Computed values

AgHf₂As₄ (P-4m2) by MVS => near-Fermi-level density of states (DOS, window half-width ≈ 0.2 eV) 0.127 states/eV per atom
ordered Si₀.₇₅Ge₀.₂₅C (Amm2) by r2SCAN0 => computed direct band gap 4.559 eV
InSbSe2 (R-3m) by r2SCAN => average volume per atom 27 Å³/atom
BaTeWO₆ (P3) by mTASK => computed E_gap 4.3 eV
PdCo₂Si₂ (P4/mbm), under biaxial strain of +1.2% in the (100) plane by MACE-MPA-0 (machine-learned potential) => average volume per atom 12 Å³/atom
CsCuC2 (P42/mmc) by r2SCAN+D3(BJ) => computed direct band gap 1.819 eV
MgNbCu4 (F-43m) by r2SCAN => average volume per atom 14 Å³/atom
ScCsMo2O8 (P-3m1) by HSE06 => computed E_gap 5.3 eV
strontium hexafluoroplumbate (R-3) by PBEsol => density 3.814 g/cm^3, ⟨dNN⟩ 2.118 Å, unit-cell edge length a 6.311 Å, unit-cell edge length c 15.48 Å, ⟨dNN⟩ (Pb site, 6-fold coordination) 2.078 Å
CdPb4S5 (I4/mmm), -1% uniaxial strain along [100] by HSE06 => computed E_gap 1.1 eV
AuFe₂MoN (P4/mmm) by LAK (remark: doubtful) => net magnetization 1.1 μ_B/atom
bismuth iridate pyrochlore, under biaxial strain of +1.5% in the (111) plane by PET-OMAD-S (machine-learned potential) => average volume per atom 13 Å³/atom
Cu₅Pt₂Co (I4/mmm) by r2SCAN => density 12.73 g/cm^3, ⟨dNN⟩ 2.500 Å, unit-cell edge length a 4.134 Å, unit-cell edge length c 11.70 Å, ⟨dNN⟩ (Cu site, 12-fold coordination) 2.640 Å
GeSSe, 2D sheet, with the lattice vectors of SnSSe by PBEsol (remark: doubtful) => ionization energy 6.7 eV
Nb2MoIr (Fm-3m) by SOGGA11 => lowest optical phonon frequency at Γ (imaginary shown as negative) 121.0 1/cm
PtSTe (F-43m) by SevenNet-0 (machine-learned potential) => longitudinal sound velocity vl (polycrystalline) 1.883 km/s, aggregate shear-wave velocity VS 0.649 km/s, Debye temperature derived from elastic moduli 75.71 K
Ta3Cu2Al4 (C2/m) by r2SCAN => average volume per atom 15 Å³/atom
AuCl3 (P21/c), -1% uniaxial strain along [100] by evGW0@r2SCAN => computed E_gap 4.0 eV
Cu₃Co (Pm-3m), spin-parallel state by AM05 => average volume per atom 11 Å³/atom
GdCaSeS (P4mm) by PBEsol (remark: not the ground state) => c13 15.51 GPa, c33 176.7 GPa, c44 31.34 GPa, highest spin moment of any atom 6.822 Bohr magnetons, VRH Poisson's ratio 0.229, longitudinal sound velocity vl (polycrystalline) 4.842 km/s
AsH₄Br (P4/nmm), with the lattice vectors of PH₄Br by r2SCAN+D3(BJ) => average electron effective mass 0.46 m₀
CS₁₄ (R-3m), pressure: 0.5 GPa by rVV10 (remark: without LO-TO splitting) => ω_max(Γ) 1483 1/cm
lanthanum ferrite (Imma) by vdW-DF2 => net magnetization 0.7 μ_B/atom; vs measured: LaFeO3 (orthorhombic perovskite, Pnma): saturation moment per atom 0.0088 μB (single crystal, in a saturating field, weak ferromagnetic moment of canted antiferromagnet, bulk)
Ti2CN (C2/m) by PBEsol => ΔEf -1.5 eV per atom